reaction cyclo[CCHCCHCH]* → CHCCHCHC* on N-terminated ε-TaN(10-11) / r2SCAN+rVV10//rev-vdW-DF2 (remark: the same calculation in rev-vdW-DF2 missed its lab check) / activation barrier from the adsorbed reactant 1.26 eV
*RhCl2 → *RhCl + *Cl on Rh(211) predosed with chlorine to 3.7 atoms nm⁻², simulation cell of 1.07 nm² in the surface plane / rev-vdW-DF2 (remark: this method missed its lab check on clean surfaces' barriers) / activation barrier from the adsorbed reactant 0.32 eV / reverse activation barrier from the separately adsorbed products 0.29 eV / energy of the transition state less that on the clean surface, both relative to the gas 0.70 eV
the reaction MoO(NH2)* → Mo(NH2)* + O* on Mo/N-terminated β-Mo2N(001) / rev-vdW-DF2 (remark: this method missed its lab check) / activation barrier from the adsorbed reactant 1.82 eV
elementary step CHNH* + * → HCN* + H* on NiSi2(111) with Si termination / rev-vdW-DF2 (remark: this method missed its lab check) / activation barrier from the adsorbed reactant 1.49 eV
*AlHI2 → *AlHI + *I on the Al/Ir-terminated IrAl(110) facet / RPBE//rev-vdW-DF2 (remark: a bond is so stretched that an adsorbate may be little more than its pieces; the barrier may be too low, as DFT didn't follow the whole path) / activation barrier from the adsorbed reactant 0.55 eV
the reaction Al(acac)I2* → Al(acac)I* + I* on Al/Sc-terminated Al3Sc(111), acac: acetylacetonate / optB88-vdW//rev-vdW-DF2 (remark: the same calculation in rev-vdW-DF2 missed its lab check) / activation barrier from the adsorbed reactant 0.16 eV / energy of the transition state relative to the gas-phase reactant -2.28 eV
*CHNH2 → *CNH2 + *H on the Al/Rh-terminated RhAl(110) facet / rev-vdW-DF2 (remark: this method missed its lab check) / activation barrier from the adsorbed reactant 0.67 eV
CH3C(CH2)CH3* → CH3C(CH)CH3* + H* on Cu(111) / optB88-vdW//rev-vdW-DF2 (remark: the same calculation in rev-vdW-DF2 missed its lab check) / activation barrier from the adsorbed reactant 1.64 eV / energy of the transition state relative to the gas-phase reactant 1.04 eV
the reaction Mo(N(CH3)2)4* → Mo(CH3NCH2)(N(CH3)2)3* + H* on Mo(110) precovered with 4.6 H per nm², 1.75 nm² cell / rev-vdW-DF2 (remark: this method missed its lab check on clean surfaces' barriers) / activation barrier from the adsorbed reactant 0.34 eV / energy of the transition state relative to the gas-phase reactant -3.47 eV / energy of the transition state less that on the clean surface, both relative to the gas 0.15 eV
dissociation of SiCl3N(CH3)2* into SiCl2N(CH3)2* and Cl* on Si-terminated hexagonal MoSi2(10-11) / rev-vdW-DF2 (remark: this method missed its lab check; the saddle is mainly another motion than the bond's breaking) / activation barrier from the adsorbed reactant 0.67 eV / energy of the transition state relative to the gas-phase reactant 0.01 eV
the reaction Rh(acac)* → Rh(CH3C(O)CHC(CH2)O)* + H* on Si-terminated MnP-type RhSi(011) (axes b < a < c), acac: acetylacetonate / optB88-vdW//rev-vdW-DF2 (remark: the same calculation in rev-vdW-DF2 missed its lab check; the barrier may be too low, as DFT didn't follow the whole path) / activation barrier from the adsorbed reactant 0.55 eV
the reaction CHC(C)C(CH3)CO* → CCC(CH3)CO* + CH* on Ru(10-15) / RPBE//rev-vdW-DF2 / activation barrier from the adsorbed reactant 1.53 eV
reaction Ti(N(CH3)2)3(Cp)* → Ti(CH3NCH2)(N(CH3)2)2(Cp)* + H* on Si-terminated TiSi(210) (axes b < c < a) / r2SCAN+rVV10//rev-vdW-DF2 (remark: the same calculation in rev-vdW-DF2 missed its lab check) / activation barrier from the adsorbed reactant 0.82 eV / energy of the transition state relative to the gas-phase reactant -0.45 eV
reaction Hf(N(CH3)2)2(NH2)* → Hf(N(CH3)2)2* + NH2* on Hf/N-terminated HfN(100) / optB88-vdW//rev-vdW-DF2 (remark: the same calculation in rev-vdW-DF2 missed its lab check; the program warned about an electronic state) / activation barrier from the adsorbed reactant 0.76 eV
reaction Ni(iPr-dad)2* → Ni(CH3CH(CH2)NCHCHNCH(CH3)CH3)(iPr-dad)* + H* on Ni-terminated δ-Ni2Si(100) (axes b < a < c), iPr-dad: 1,4-diisopropyl-1,4-diazabutadiene / optB88-vdW//rev-vdW-DF2 (remark: the same calculation in rev-vdW-DF2 missed its lab check; the barrier may be too low, as DFT didn't follow the whole path) / activation barrier from the adsorbed reactant 1.01 eV / energy of the transition state relative to the gas-phase reactant -1.31 eV
Si3H8* dissociation into SiH3SiH2SiH2* and H* on Si-terminated C54 TiSi2(111) with 8.8 Si adatoms per nm², simulation cell of 1.36 nm² in the surface plane / optB88-vdW//rev-vdW-DF2 (remark: the same calculation in rev-vdW-DF2 missed its lab check on clean surfaces' barriers) / activation barrier from the adsorbed reactant 0.90 eV / reverse activation barrier from the separately adsorbed products 1.43 eV / energy of the transition state relative to the gas-phase reactant 0.28 eV
the reaction SiIN(C(CH3)(NCH(CH3)2))(CH(CH3)2)* → SiN(C(CH3)(NCH(CH3)2))(CH(CH3)2)* + I* on Si-terminated CoSi2(111) / rev-vdW-DF2 (remark: this method missed its lab check) / activation barrier from the adsorbed reactant 0.75 eV
CH3NH2(ads) → CH3NH(ads) + H(ads) on Si-terminated IrSi(011) (axes b < a < c) / RPBE//rev-vdW-DF2 / activation barrier from the adsorbed reactant 0.80 eV / energy of the transition state relative to the gas-phase reactant -0.13 eV
the reaction cyclo[C(CH2CH3)(SiH)CHCHCHCH]* → cyclo[C(CH2CH3)(Si)CHCHCHCH]* + H* on Ni/Si-terminated NiSi(010) (axes b < a < c) / r2SCAN+rVV10//rev-vdW-DF2 (remark: the same calculation in rev-vdW-DF2 missed its lab check) / activation barrier from the adsorbed reactant 0.43 eV
elementary step AlClI2* + * → AlI2* + Cl* on Al3Ti(110) with Al termination / rev-vdW-DF2 (remark: this method missed its lab check) / activation barrier from the adsorbed reactant 0.18 eV / energy of the transition state relative to the gas-phase reactant -2.15 eV
*CH3N(C)CHCH → *CH3N(C)CHC + *H on the Al/Co-terminated CoAl(110) facet / rev-vdW-DF2 (remark: this method missed its lab check; the program warned about an electronic state) / activation barrier from the adsorbed reactant 0.24 eV
reaction Al(N(CH3)2)2(acac)* → Al(N(CH3)2)(acac)* + N(CH3)2* on Al-terminated RuAl(100), acac: acetylacetonate / rev-vdW-DF2 (remark: this method missed its lab check; the program warned about an electronic state) / activation barrier from the adsorbed reactant 0.26 eV / energy of the transition state relative to the gas-phase reactant -3.13 eV
the reaction SiHBr* → SiBr* + H* on Si-terminated Mo3Si(110) / optB88-vdW//rev-vdW-DF2 (remark: the same calculation in rev-vdW-DF2 missed its lab check; the top lies below the separated reactants or products) / activation barrier from the adsorbed reactant 0.19 eV
reaction Cu(CH3CH(CH2)CH3)* → Cu(CH3C(CH2)CH3)* + H* on Al-terminated θ-CuAl2(001) / optB88-vdW//rev-vdW-DF2 (remark: the same calculation in rev-vdW-DF2 missed its lab check; the barrier may be too low, as DFT didn't follow the whole path) / activation barrier from the adsorbed reactant 0.77 eV